First-principles data

crystal	space group	case	functional	remark	result
Ti₃Ir₂Zn₃	P6̄2m, #189	(101̄0) face, t_film = 6.0 Å	PBEsol	-	work function φ 4.17 eV
InSnTe	R3̄m, #166	sheet, 1 layer thick	r2SCAN+D3(BJ)	-	CBM depth below vacuum 4.28 eV
CsCl-type VRu	-	K at the vanadium position, 1-in-16 replacement	r2SCAN	-	DOS near EF (about ±0.4 eV) 1.231 states/eV per atom
HfNi2Si2	I4/mmm	Mg substituting for Hf, 1 in 5	r2SCAN	-	a-axis lattice constant 3.752 Å; c 9.549 Å; ⟨d⟩ from the doped site to its 16 NNs 2.967 Å; lattice volume change on a per-atom basis 0.730 %
TiNi₁₂Sb₃	P4/mmm, #123	-	HSE06	-	incompressibility 193 GPa
TaNb₂C₂	R3̄m, #166	(112̄0) face, t_film = 4.7 Å	rev-vdW-DF2	-	work function φ 3.84 eV
Ni₂AuIn₄	-	(10-11) film, ≈7-Å-thick layer with the outermost In substituted by Sn, indices in the ordered crystal's lattice basis	HSE06	doubtful	DOS near EF (about ±0.2 eV) 0.415 states/eV per atom
Pd	Fm-3m	Nb substituting for Pd, 1 in 27	PET-OMAD-S (machine-learned potential)	-	ΔE_sub -2.87 eV